Ca2IrNiO6 in C2/m, No. 12 / r2SCAN+U / first-neighbor distance r(Ir–O): 1.93 Å / first-neighbor distance r(Ni–O): 2.03 Å / first-neighbor distance r(Ca–O): 2.29 Å
Ni3S4Ti in P-43m, No. 215 / DFT (r2SCAN) / Ti NQCC (absolute value): 2.70 MHz / max. NQR freq. (Ti): 0.564 MHz / EFG tensor eigenvalue Vzz for S: -8.96 ×10²¹ V/m² / quadrupole asymmetry parameter for sulfur: 0.14 / S NQCC (absolute value): 15.0 MHz / max. NQR freq. (S): 7.54 MHz
Ca5Mo2N7 in P-1 / DFT (r2SCAN) / conduction-band effective mass at 18° to the b direction: 1.5 m_0 / effective mass mn* for electrons 15° away from the a axis: 2.2 m_0 / me* at 8° from the ab-plane normal: 10 m_0
ordered AgAlTe0.5Se1.5 in C2, No. 5 / hybrid DFT (HSE06) / theoretical band-gap energy: 2.20 eV
AuPSr in P63/mmc, No. 194 / DFT (r2SCAN) / bulk modulus: 71 GPa
LiMgPSe4 in I-4 / r2SCAN+rVV10 / formation energy relative to the convex hull: 77 meV atom⁻¹ / crystal binding energy relative to isolated atoms: 3.31 eV atom⁻¹ / D_calc: 3.46 g/cm³
Y3As2Te in P-3m1 / r2SCAN+rVV10 / volume-normalised absorption cross-section of a small spherical particle in water over 400–700 nm: 8.0 μm²/μm³ / volume-normalised absorption cross-section of a small spherical particle in water over 700–1350 nm: 14 μm²/μm³
Rb2HfBr4Cl2 in C2/m / r2SCAN+rVV10 / electron effective mass along b: 1.0 m_0 / electron effective mass along [001]: 1.1 m_0
Ga2Ir3Zn2 in R-3m, No. 166 / DFT (r2SCAN) / ρλ along the worst axis: 16.5 ×10⁻¹⁶ Ω m²
CuLiNa2Te2 in Ibam, No. 72 / hybrid DFT (HSE06) / theoretical min. direct gap: 2.31 eV / theoretical E_gap with SO coupling: 2.10 eV / theoretical Eg^dir (with SOC): 2.10 eV
C18H13Br in P-1, No. 2 / r2SCAN+rVV10 / 11 component of the elastic stiffness tensor in Voigt notation: 15.3 GPa / 12 component of the elastic stiffness tensor in Voigt notation: 8.0 GPa / 13 component of the elastic stiffness tensor in Voigt notation: 8.3 GPa / 22 component of the elastic stiffness tensor in Voigt notation: 19.7 GPa / 23 component of the elastic stiffness tensor in Voigt notation: 6.4 GPa / 33 component of the elastic stiffness tensor in Voigt notation: 18.7 GPa
Al2Ga7Zn2 in C2/m, No. 12 / DFT (r2SCAN) / smallest zinc–zinc separation d_min: 2.54 Å / first-neighbor distance r(Zn–Ga): 2.56 Å / first-neighbor distance r(Ga–Al): 2.67 Å
CoIr4V4 in I4/mmm, No. 139 / DFT (r2SCAN) / DOS at the Fermi level (SOC included): 0.73 per eV per atom / cohesive energy Ec including the spin-orbit interaction: 5.83 eV atom⁻¹
GaMn2Zn6 in Fmmm, No. 69 / DFT (r2SCAN) / EFG tensor eigenvalue Vzz for Mn: 1.93 ×10²¹ V/m² / quadrupole asymmetry parameter for manganese: 0.50 / Mn NQCC (absolute value): 15.4 MHz / max. NQR freq. (Mn): 4.42 MHz / EFG tensor eigenvalue Vzz for Ga: 5.53 ×10²¹ V/m² / quadrupole asymmetry parameter for gallium: 0.49
Ca2NiRh2 in Immm, No. 71 / DFT (r2SCAN) / 44 component of the elastic stiffness tensor in Voigt notation: 24.7 GPa / 55 component of the elastic stiffness tensor in Voigt notation: 23.3 GPa / 66 component of the elastic stiffness tensor in Voigt notation: 47.7 GPa
As2O8Pb3 in R-3m, No. 166 / r2SCAN shifted to the HSE06 gap / refractive index for 589 nm light polarised normal to the c axis: 2.18 / index of refraction for c-polarized light (589 nm): 2.23 [expt.: As2O8Pb3 (P21/c): refractive index = 2.14 (at 589 nm)]
Cr2O6TiZn in R3, No. 146 / r2SCAN+U / total magnetic moment per atom: 0.60 μ_B/atom
KBiNiBr6 in P312 / r2SCAN+U+rVV10 / formation energy relative to the convex hull: 45 meV atom⁻¹ / D_calc: 4.41 g/cm³ / formation energy E_f calculated with spin–orbit coupling (SOC): -0.958 eV atom⁻¹
Ba9Sn3N2 in P-3m1, 119Sn Mössbauer spectrum / DFT (r2SCAN) / mean isomer shift δ with respect to CaSnO3 or SnO2: 1.88 mm/s
LaPtRhSb2 in P4/nmm, No. 129 / DFT (r2SCAN) / DOS at the Fermi level (SOC included): 0.42 per eV per atom
Hf6IrRu5 in Immm, No. 71 / DFT (r2SCAN) / Hf 5d partial density of states at the Fermi level per eV per Hf atom: 0.27 / Ru 4d partial density of states at the Fermi level per eV per Ru atom: 0.37 / Ir 5d partial density of states at the Fermi level per eV per Ir atom: 0.46
Ba3Mg3In8 in Immm / DFT (r2SCAN) / real part of the dielectric function at 633 nm: -4.8 / Im(ε) at 633 nm: 27
Au3Sn4As in Cmmm / DFT (r2SCAN) / cell volume per atom: 23.1 Å3/atom
FePd14Pt in Amm2, No. 38 / hybrid DFT (HSE06) / theoretical band-gap energy: 0.00 eV
CaRhIrP2 in P3221 / r2SCAN shifted to the HSE06 gap / refractive index extrapolated to infinite wavelength: 5.36 / ε∞: 28.8 / n(589 nm): 3.92 / long-wavelength refractive-index anisotropy: 0.530 / birefringence at 589 nm: 1.186 / absorption threshold for vertical transitions at α = 1 μm⁻¹: 0.70 eV
Ag3AlGa6 in P-3m1, No. 164 / DFT (r2SCAN) / width of the photon-energy range with hyperbolic dispersion: 0.00 eV / mean interband ε″ (800–2500 nm): 79
CaRh4Y3 in P4/mmm, No. 123 / DFT (r2SCAN) / CIE L*: 74 / colour parameter a*: 4 / color parameter b*: 16 / CIE 1976 a,b chroma: 16
HgAuBr4 in C2/c / hybrid DFT (HSE06) / theoretical band-gap energy: 1.28 eV
ordered CaGa2.5Al1.5 in P-4m2, No. 115 / DFT (r2SCAN) / reflectivity at 450 nm: 65 % / reflectivity at 550 nm: 62 % / reflectivity at 633 nm: 61 % / reflectivity at 650 nm: 60 %
CrS3V in R-3, No. 148 / DFT (r2SCAN) / 15 component of the elastic stiffness tensor in Voigt notation: -0.1 GPa
Ni2RuS4 in Imma, No. 74 / hybrid DFT (HSE06) / maximum absolute local magnetic moment on Ni (atomic-sphere integration): 1.25 μB / maximum absolute local magnetic moment on Ru (atomic-sphere integration): 0.87 μB / maximum absolute local magnetic moment on S (atomic-sphere integration): 0.14 μB
Ga2Ho in P6/mmm, No. 191 / DFT (r2SCAN) / EFG tensor eigenvalue Vzz for Ga: 0.60 ×10²¹ V/m² / quadrupole asymmetry parameter for gallium: 0.00 / Ga NQCC (absolute value): 2.46 MHz / max. NQR freq. (Ga): 1.23 MHz